With r²SCAN+rVV10, we obtain for the reaction Si-CH3 + HBr → Si-Br + CH4 of one molecule with one Si-CH3 bond in methyl-terminated OSG (SiCOH) with Me/Si = 1.0 (Si₂₂C₂₂O₃₃H₆₆ cell) (pre-reaction complex at one 1.84 Å Si–C bond chosen for a low-energy transition state, attacked Si bonded to 3 O and 1 C, leaving C bonded to 3 H and 1 Si at 111°, 111° and 112° to that bond) (remark: the glass is a bond-switching model) a distance between the attacked Si and the leaving C of 1.83 Å, a Si(attacked)–Br(molecule) distance of 3.89 Å, a distance d(Br–H) between the molecule's Br and the H being transferred of 1.47 Å and a C(leaving)–H(transferred) distance of 3.24 Å.
With RPBE on r²SCAN geometries, we obtain for dissolved Ca in Ti [P63/mmc] (remark: the same calculation in r2SCAN missed its lab check on differences between solutes; this route is in doubt) an activation energy for vacancy-mediated diffusion at equilibrium, referenced to the most stable site of 2.35 eV.
With HSE06, we obtain for C migration by the vacancy mechanism in θ-Al2O3 [C2/m] (path: the lowest for long-range travel along one line, on O's site, paired with a vacancy of O, charge -2) (remark: not checked against measurements) a migration energy of 3.96 eV.
With PBEsol, we obtain for Bi at the Σ3 (110) twist grain boundary in bcc Mo (one solute atom per 0.84 nm²) (remark: only its sign in r2SCAN was checked against measurements) a Rice-Wang change in work of separation per solute atom, solute left in its as-cleaved position (negative if embrittling) of -3.49 eV.
With r²SCAN + T-matrix and Boltzmann transport, we obtain for C incorporated on the N sublattice (C_{N}) in AlN (charge state +5, off-site C (interstitial–vacancy-like), free-carrier scattering neglected, defect concentration 1×10²⁰ cm⁻³) (remark: this method missed its lab check on dopants that give free carriers; the defect's scattering is probably a little low) a phonon thermal conductivity normal to the c-axis at room temperature of 98.0 W/mK and a c-axis lattice thermal conductivity κL at room temperature of 96.9 W/mK.
Calculations on ferroelectric orthorhombic (Pca2_1) ZrO₂(111) sandwiched between short-circuited V(111) electrodes (film thickness 6 cation planes, BCC V electrodes strained to the film, sharp interfaces, single domain, cubic fluorite reference for P) with PBEsol on r²SCAN+rVV10 geometries (remark: not checked against measurements; an electrode reconstructed) yield an electric field across the film thickness (negative when opposing the polarisation) of 0.9 MV/cm.
Calculations on randomly placed interstitial N atoms in orthorhombic ZrSi₂ [Cmcm] (concentration of 5.9 per 100 host sites, no thermal vibrations, isotropic average) with LDA + Kubo-Greenwood on PBEsol geometries (remark: not checked against measurements; the interstitials may not be on their most stable site) yield a residual electrical resistivity of 116 micro-ohm cm and a residual resistivity per unit defect concentration of 20 μΩ cm per % of sites.
Calculations on Si self-diffusion in bulk diamond-cubic Si (with charge 0) with HSE06 (remark: not checked against measurements; not relaxed in its magnetic state) yield a migration barrier of the Si vacancy of 0.38 eV.
Calculations on an O atom (bonded to 1 Ga and 3 Zn; 3.53 Å from the defect) at an O vacancy (charge +2; the missing O was bonded to 1 Ga and 2 Zn; nearest metals Ga at 2.4 Å, Zn at 2.7 Å, Zn at 2.7 Å, Zn at 2.7 Å and Zn at 2.8 Å) in amorphous Ga-Zn mixed oxide with a molar Ga-to-Zn ratio of 1:5 with LAK on r²SCAN geometries (remark: such values missed their lab check; a learned potential made the glass) yield a ¹⁷O quadrupole coupling constant (C_Q) of 4.05 MHz.
With HSE06 ΔSCF on r²SCAN+rVV10 geometries, we obtain for a Ru atom (in C8H10O2Ru; bonded to 6 C, and to O of the surface) of the adsorbed product of the step Ru(dmbd)(CO)3 → Ru(dmbd)(CO)2* + CO (dmbd = 2,3-dimethylbutadiene) on surface-hydroxylated m-HfO₂(1̄11) (2.3 OH_t and 2.3 OH_br per nm²) (areal coverage of 0.76 per square nanometer) (remark: its lab check passed, but had no case like this; its calibration, in a metal, may not carry over; the product may have lower forms; less sure for a transition metal in a compound) a Ru 3d5/2 core-level binding energy (CLBE, from the surface's pre-adsorption vacuum level, aligned to one measured peak) of 286.23 eV.
Calculations on the aqueous cleavage of the Ga-O bond of Ga(OH)2(H2O)-OSn(OH)3 (a cluster model of an oxide of In, Ga, Zn or Sn, such as IGZO or ITO) by acid hydrolysis with H3O⁺ (3 further explicit waters, etchant at 1 mol/L, hydrolysis) with r²SCAN-D4/SMD//B3LYP-D4 (remark: this method missed its lab check; includes the metal's uptake of water; the metal may hold too few waters; forms with a further bridge, which can be much lower, were left out) yield a TS ΔG relative to infinitely separated reactants, Ga-O cleavage and H transfer, 25 °C of -39.5 kJ/mol and a product-complex free energy at 25 °C, referenced to the free reactants of -70.2 kJ/mol.
With rev-vdW-DF2, we obtain for the reaction HCOOH* → HCO* + OH* on Ru(0001) precovered with 1.3 dmbd per nm² (1.59 nm² cell, dmbd: 2,3-dimethylbutadiene) (remark: this method missed its lab check on clean surfaces' barriers) an activation barrier relative to the adsorbed reactant of 0.20 eV.